Calculated properties

1. orthorhombic Ca-Ga-Sn compound CaGa2Sn (space group #62): r2SCAN density of states within about 0.4 eV of the Fermi level 0.232 states/eV per atom
2. orthorhombic barium cadmium phosphide Ba2CdP2 (space group #36), (100) face, d_slab = 4.4 Å: HSE06 electron affinity 1.24 eV
3. cubic Li-Mo-Os-Al compound LiMoOsAl (space group #216), In on the Al site, 1 out of 8: v2-sregTM density of states within about 0.4 eV of the Fermi level 0.214 states/eV per atom
4. cubic V-Mn-Ru-Co compound VMnRuCo (space group #216), (110) face, d_slab = 8.2 Å: PBEsol (remark: doubtful) density of states within about 0.2 eV of the Fermi level 0.977 states/eV per atom, spin polarisation near the Fermi level 19.88 %, largest spin moment on one atom 3.460 μB
5. ferroelectric LiTaO3 (space group R3c), Be substituting for Li, 1 in 8: PBEsol (remark: doubtful) net spin moment of the cell 0.243 μB, largest spin moment on one atom 0.064 μB
6. Mg2Zn3SSe4 (space group Cm), (010) surface, 6.0 Å film: HSE06 electron affinity 3.17 eV
7. Cs2AgAuBr6 (space group I4/mmm): PBEsol mean electron effective mass 0.23 electron masses
8. rhombohedral magnesium zinc tungsten oxide MgZn2WO6 (space group #146): r2SCAN calculated widest gap near the Fermi level 3.037 eV, calculated gap between filled and empty levels 3.037 eV
9. monoclinic Fe-Pt-Ni compound FePt2Ni6 (space group #12), (001) face, d_slab = 14.4 Å: HSE06 net magnetic moment 1.02 μB per atom
10. monoclinic Cs4AuHCl2 (space group #10), O on the Cl site (site 1 of 2), 1 out of 8: LDA net spin moment of the cell 1 μB, largest spin moment on one atom 0.685 μB
11. rhombohedral sodium lutetium oxide NaLuO2 (space group #166): HSE06 calculated band gap 5.60 eV
12. rhombohedral niobium titanium carbide Nb3Ti5C8 (space group #160): HSE12s density of states within about 0.4 eV of the Fermi level 0.200 states/eV per atom
13. orthorhombic Al5NP3As (space group #44): rMS-RPBEl volume 18.7 Å³ per atom
14. tetragonal zirconium nickel silicide ZrNi2Si2 (space group #139), Hf on the Zr site, 1 out of 5: PBEsol density of states within about 0.4 eV of the Fermi level 0.602 states/eV per atom
15. orthorhombic Cu-Ni-Al compound Cu3NiAl6 (space group #38): OFR2 volume 13.4 Å³ per atom
16. monoclinic silver chromium gallium oxide Ag2CrGaO4 (space group #12): PBEsol calculated widest gap near the Fermi level 0.488 eV, calculated gap between filled and empty levels 0.488 eV
17. orthorhombic titanium tungsten molybdenum boride Ti3WMo2B4 (space group #38), neutral Mo vacancy, 30-atom supercell, referenced to the pure elements: r2SCAN formation energy 4.68 eV
18. MgY2Au (space group P4/mmm), (110) surface, 12.9 Å film: mBEEF (remark: doubtful: it includes the strain energy of another functional's geometry) surface energy 1.04 J/m²
19. hexagonal Ti-Cu-Al compound TiCu2Al (space group #194), neutral Cu vacancy, 32-atom simulation cell: r2SCAN density of states within about 0.4 eV of the Fermi level 0.475 states/eV per atom
20. Ru4Ir4Ni (space group I4/mmm), (001) surface, 5.6 Å film: HSE06 (remark: doubtful: it includes the strain energy of another functional's geometry) surface energy 3.37 J/m²
21. orthorhombic Ca-Ga-Al compound CaGa2Al (space group #62), (001) face, d_slab = 16.7 Å: HISS work function 3.77 eV
22. tetragonal scandium tantalum oxide ScTaO4 (space group #88): r2SCAN calculated band gap 4.26 eV
23. tetragonal Sc-Ag-Zn compound Sc5Ag4Zn (space group #123), (110) face, d_slab = 9.5 Å: r2SCAN mean distance to the nearest neighbour 2.852 Å, distance between the film's outermost nuclei 7.328 Å, shortest distance between two atoms 2.823 Å
24. La5Ag3 (space group P4/mmm): r2SCAN+D3(BJ) formation energy -0.17 eV per atom
25. orthorhombic titanium ruthenium bismuth oxide TiRuBi2O8 (space group #38): PBEsol density of states within about 0.4 eV of the Fermi level 0.383 states/eV per atom
26. Y3TiGa12 (space group P4/mmm), neutral N interstitial, 32-atom cell, from the pure elements: PBEsol formation energy 0.49 eV
27. monoclinic V-Co compound V3Co7 (space group #12), (100) face, d_slab = 12.4 Å: LDA (remark: doubtful) work function 3.78 eV
28. γ-SrRh2As2, (101) face, d_slab = 11.4 Å: r2SCAN+SOC (remark: doubtful: it includes the strain energy of another functional's geometry) surface energy 0.87 J/m²
29. cubic calcium indium fluoride CaInF6 (space group #225): PBEsol bulk modulus 52 GPa
30. rhombohedral lead tin sulfide PbSnS2 (space group #160): r2SCAN+rVV10 lattice constant a 4.025 Å, lattice constant c 22.38 Å
31. rhombohedral chromium molybdenum vanadium oxide Cr2MoVO6 (space group #146), Sb on the Cr site (site 2 of 2), 1 out of 8: PBEsol density of states within about 0.4 eV of the Fermi level 0.359 states/eV per atom, spin polarisation near the Fermi level -59.61 %, net spin moment of the cell 1.004 μB, largest spin moment on one atom 1.997 μB
32. Ag9Zn2Al (space group P4/mmm): r2SCAN+D3(BJ)-ATM+SOC density of states within about 0.4 eV of the Fermi level 0.283 states/eV per atom